tetragonal La3Ni2Si2N3 (I4/mmm, no. 139)
functional: r²SCAN
⟨ε2^inter⟩ (800–2500 nm): 3.4

TiPt8 (I4/mmm)
functional: r²SCAN
⟨ε2^inter⟩ (800–2500 nm): 55

rhombohedral RhIr (R-3m, no. 166)
functional: r²SCAN
⟨ε2^inter⟩ (800–2500 nm): 62

tetragonal YIr4Sn6 (I-42m, no. 121)
functional: r²SCAN
⟨ε2^inter⟩ (800–2500 nm): 14

monoclinic MgNi2In2 (P21/m, no. 11)
functional: r²SCAN
⟨ε2^inter⟩ (800–2500 nm): 24

orthorhombic Nb10Ga3Sn3 (Fmm2, no. 42)
functional: r²SCAN
⟨ε2^inter⟩ (800–2500 nm): 39

Ca2MgAu9Zn2 (C222)
functional: r²SCAN
⟨ε2^inter⟩ (800–2500 nm): 37

orthorhombic TiPd2Cu (Pmmn, no. 59)
functional: r²SCAN
⟨ε2^inter⟩ (800–2500 nm): 26

tetragonal Ba2Mg3In4Al (P-4m2, no. 115)
functional: r²SCAN
⟨ε2^inter⟩ (800–2500 nm): 24

trigonal Ti6N (P-31m, no. 162)
functional: r²SCAN
⟨ε2^inter⟩ (800–2500 nm): 39

Pd3In (Pmmn)
functional: r²SCAN
⟨ε2^inter⟩ (800–2500 nm): 30

Cu6Au5Zn (Immm)
functional: r²SCAN
⟨ε2^inter⟩ (800–2500 nm): 14

monoclinic La3Zn2Si2 (C2/m, no. 12)
functional: r²SCAN
⟨ε2^inter⟩ (800–2500 nm): 27

monoclinic ZrNbTe4 (C2/m, no. 12)
functional: r2SCAN+rVV10
⟨ε2^inter⟩ (800–2500 nm): 17

orthorhombic LaScGa3 (Cmcm, no. 63)
functional: r²SCAN
⟨ε2^inter⟩ (800–2500 nm): 28

tetragonal Ti3Co2 (P4/mmm, no. 123)
functional: r²SCAN
⟨ε2^inter⟩ (800–2500 nm): 30